Within GGA-PBE, MnCoNi6 (space group P4/mmm) (-1.6% biaxial strain in the (001) plane) is found to have a density of states within about 0.2 eV of the Fermi energy of 1.114 states/eV per atom, a spin polarisation in the vicinity of the Fermi level of -60.75 % and a maximum local spin moment of 3.126 μB.
Within DFT-LDA, CIn$_{2}$KP (space group P4mm) ((110) in-plane biaxial strain of -2.25%, no out-of-plane cell relaxation) (remark: doubtful: it relaxed to a cell whose proportions differ from the given one's by over 8%) is found to have a density of states within about 0.2 eV of the Fermi energy of 0.224 states/eV per atom, a total energy per atom referenced to zero strain of 7.104 meV atom⁻¹ and a mean in-plane stress σ$_{∥}$ (positive = tensile) of -2.194 GPa.
CoNiPAs (space group Pmm2) (at 16 GPa) was studied in DFT-LDA, where its density of states within about 0.2 eV of the Fermi energy equals 0.547 states/eV per atom.
Within GGA-PBE, GeNbSiZr (space group R3m) is found to have a density of states within about 0.2 eV of the Fermi energy of 0.593 states/eV per atom and an average electron speed at the Fermi level of 3.552 10⁵ m/s.
CNb (space group Fm$\bar{3}$m) (using the HfC cell parameters) was studied in DFT-LDA, where its density of states within about 0.2 eV of the Fermi energy equals 0.401 states/eV per atom and its average electron speed at the Fermi level equals 7.573 10⁵ m/s.
Within rev-vdW-DF2, Al$_{2}$Ge$_{2}$S$_{5}$ (space group P$\bar{3}$m1) (remark: doubtful) is found to have a density of states within about 0.2 eV of the Fermi energy of 0.032 states/eV per atom.
GeRu$_{3}$ (space group Pm$\bar{3}$m) (using the Fe$_{3}$Ge cell parameters) was studied in GGA-PBEsol, where its density of states within about 0.2 eV of the Fermi energy equals 1.380 states/eV per atom and its average electron speed at the Fermi level equals 3.107 10⁵ m/s.
TiNbAlC (space group P-3m1) (+0.75% biaxial strain in the (0001) plane) was studied in RPBE, where its density of states within about 0.2 eV of the Fermi energy equals 0.316 states/eV per atom.
F$_{2}$N$_{2}$PbSi (space group Cmmm) was studied in PBE+D3(BJ) (remark: doubtful), where its density of states within about 0.2 eV of the Fermi energy equals 0.395 states/eV per atom.
Mo$_{2}$NbTaW$_{2}$ (space group Amm2) (ε_[010] = +2%, uniaxial) was studied in GGA-PBEsol, where its density of states within about 0.2 eV of the Fermi energy equals 0.494 states/eV per atom, its total energy per atom referenced to zero strain equals 5.357 meV atom⁻¹ and its axial stress under uniaxial loading (tensile positive) equals 5.059 GPa.
Within GGA-PBEsol, Ag2CuSn (space group Pmm2) (-1% uniaxial strain along [001]) is found to have a density of states within about 0.2 eV of the Fermi energy of 0.261 states/eV per atom, a total energy per atom referenced to zero strain of 0.407 meV atom⁻¹ and an axial stress under uniaxial loading (tensile positive) of -0.721 GPa.
CoNiB2 (space group P21/m) (-1.6% uniaxial strain along [001]) was studied in GGA-PBE (remark: doubtful: the average over energy may be far from the value at the Fermi level itself, and can even change the other way), where its density of states within about 0.2 eV of the Fermi energy equals 0.459 states/eV per atom.
Within GGA-PBE, KLaNbO$_{6}$Ti (space group F$\bar{4}$3m) is found to have a density of states within about 0.2 eV of the Fermi energy of 0.215 states/eV per atom.
Within GGA-PBEsol, Hg$_{2}$STe (space group Fmmm) (external pressure of 4 GPa) is found to have a density of states within about 0.2 eV of the Fermi energy of 0.450 states/eV per atom.
Within r2SCAN meta-GGA, Co$_{4}$HfSi$_{4}$Zr (space group C2/m) is found to have a density of states within about 0.2 eV of the Fermi energy of 0.466 states/eV per atom.
Within PBE+SOC, Al (space group Fm$\bar{3}$m) is found to have a density of states within about 0.2 eV of the Fermi energy of 0.394 states/eV per atom and an average electron speed at the Fermi level of 14.94 10⁵ m/s.
Within rev-vdW-DF2, HgPbS$_{2}$ (space group Amm2) is found to have a density of states within about 0.2 eV of the Fermi energy of 0.343 states/eV per atom and an average electron speed at the Fermi level of 3.806 10⁵ m/s.
Within r2SCAN meta-GGA, AlBMn$_{3}$ (space group Pm$\bar{3}$m) (external pressure of 10 GPa) is found to have a density of states within about 0.2 eV of the Fermi energy of 0.542 states/eV per atom, a spin polarisation in the vicinity of the Fermi level of -0.72 % and a maximum local spin moment of 3.015 μB.
Within GGA-PBE, LuTaPtZn (space group P4mm) (on the lattice of ScTaPtZn) is found to have a density of states within about 0.2 eV of the Fermi energy of 0.658 states/eV per atom and an average electron speed at the Fermi level of 3.934 10⁵ m/s.
Within GGA-PBEsol, AgF$_{6}$K$_{2}$Mn (space group Fm$\bar{3}$m) is found to have a density of states within about 0.2 eV of the Fermi energy of 0.201 states/eV per atom, a spin polarisation in the vicinity of the Fermi level of 100 % and a maximum local spin moment of 3.338 μB.
Within LDA+SOC, SiTi (space group Cmmm) is found to have a density of states within about 0.2 eV of the Fermi energy of 0.570 states/eV per atom.
Within r²SCAN+rVV10, In$_{3}$Te$_{4}$ (space group R$\bar{3}$m) ((0001) plane strained biaxially by +2.4%) is found to have a density of states within about 0.2 eV of the Fermi energy of 0.226 states/eV per atom.
Ca3Hg3As2P (space group P-6) was studied in DFT-LDA, where its density of states within about 0.2 eV of the Fermi energy equals 0.379 states/eV per atom.
Within GGA-PBE, HfZr3Si4 (space group Pm) is found to have a density of states within about 0.2 eV of the Fermi energy of 0.252 states/eV per atom.
Within DFT-LDA, BaSe$_{3}$V (space group P6$_{3}$/mmc) (spin polarisation off) is found to have a density of states within about 0.2 eV of the Fermi energy of 0.952 states/eV per atom.
Within GGA-PBE, Al$_{3}$Rh (space group P4/mmm) is found to have a density of states within about 0.2 eV of the Fermi energy of 0.404 states/eV per atom and an average electron speed at the Fermi level of 7.337 10⁵ m/s.
D022 Al$_{3}$Ta (space group I4/mmm) was studied in GGA-PBE, where its density of states within about 0.2 eV of the Fermi energy equals 0.164 states/eV per atom, its average electron speed at the Fermi level equals 3.460 10⁵ m/s, its ħω_p (directional average) equals 1.958 eV, its bare in-plane plasma frequency ω$_{p}$,ab equals 1.915 eV, its Drude ħω_p (c-axis component) equals 2.041 eV and its mean ρ$_{0}$ × λ over crystal directions equals 50.28 10⁻¹⁶ Ω m².
Within GGA-PBE, δ′-NTi$_{2}$ ((001) plane strained biaxially by -3%) is found to have a density of states within about 0.2 eV of the Fermi energy of 0.395 states/eV per atom, a total energy per atom referenced to zero strain of 35.90 meV atom⁻¹ and a mean in-plane stress σ$_{∥}$ (positive = tensile) of -15.99 GPa.
Within DFT-LDA, a two-dimensional structure of MoSe$_{4}$Sn (+1.6% in-plane uniaxial strain perpendicular to the shortest lattice vector) is found to have a density of states within about 0.2 eV of the Fermi energy of 0.321 states/eV per atom and a σ$_{2D}$ (uniaxial, tensile positive) of 0.966 N/m.
NbSe$_{3}$Sn$_{2}$Te$_{3}$ (space group P3m1) (using the Sn$_{2}$VSe$_{3}$Te$_{3}$ cell parameters) was studied in r²SCAN+rVV10, where its density of states within about 0.2 eV of the Fermi energy equals 0.519 states/eV per atom.
GaSi (space group P6$_{3}$mc) (external pressure of 2 GPa) was studied in DFT-LDA, where its density of states within about 0.2 eV of the Fermi energy equals 0.354 states/eV per atom and its average electron speed at the Fermi level equals 9.786 10⁵ m/s.
Within DFT-LDA, CN$_{4}$Ti$_{4}$V (space group R3m) is found to have a density of states within about 0.2 eV of the Fermi energy of 0.473 states/eV per atom.